Calculated properties

Task: estimate the RPBE on r2SCAN geometries result for an excess Hf atom in non-crystalline Ta50Si20N30 (relaxed from the largest voids, site-averaged) (remark: not checked against measurements; a learned potential made the glass; an estimate, as the glass settled further at some sites).
Answer: E_sol vs. bulk Hf -0.33 eV

Task: estimate the HSE06 on r2SCAN geometries result for an excess Ru atom in non-crystalline La2Hf2O7 (defect charge 0, energetically preferred site of each cell, arithmetic mean over cells) (remark: not checked against measurements; a learned potential made the glass).
Answer: insertion energy relative to an isolated Ru atom -2.66 eV

Task: estimate the RPBE on r2SCAN geometries result for niobium on the titanium site (Nb_Ti) in titanium mononitride in #225 (element-rich limits at μ_i = μ_i(pure element) or where a vacancy formation energy reaches zero, other compounds neglected) (remark: not checked against measurements).
Answer: dissolution energy of Nb from bulk Nb (Ti-rich) 0.47 eV and dissolution energy of Nb from bulk Nb (N-rich) -1.29 eV

Q: What does optB86b-vdW on r2SCAN geometries give for osmium on the carbon site (Os_C) in vanadium aluminum carbide in #194 (remark: not checked against measurements)?
A: The solution energy of Os relative to bulk Os and diamond is 6.19 eV.

Q: What does RPBE on r2SCAN geometries give for calcium on the titanium site (Ca_Ti) in RuTi in #221 (element-rich limits at μ_i = μ_i(pure element) or where a vacancy formation energy reaches zero, other compounds neglected) (remark: not checked against measurements; may not be converged with the cell's size)?
A: The dissolution energy of Ca from bulk Ca (Ru-rich) is 1.35 eV and the dissolution energy of Ca from bulk Ca (Ti-rich) is 2.83 eV.

Q: What does RPBE on r2SCAN geometries give for cadmium on the molybdenum site (Cd_Mo) in dimolybdenum carbide in #60 (remark: not checked against measurements)?
A: The solution energy of Cd relative to bulk Cd and bulk Mo is 2.90 eV.

Q: What does RPBE on r2SCAN geometries give for an excess Zr atom in non-crystalline Ta4N (relaxed from the largest voids, site-averaged) (remark: not checked against measurements; a learned potential made the glass)?
A: The E_sol vs. bulk Zr is 0.36 eV.

Task: estimate the optB86b-vdW on r2SCAN geometries result for rhenium on the ruthenium site (Re_Ru) in ruthenium monosilicide in #221 (element-rich limits at μ_i = μ_i(pure element) or where a vacancy formation energy reaches zero, other compounds neglected) (remark: not checked against measurements).
Answer: dissolution energy of Re from bulk Re (Ru-rich) 0.10 eV and dissolution energy of Re from bulk Re (Si-rich) -0.50 eV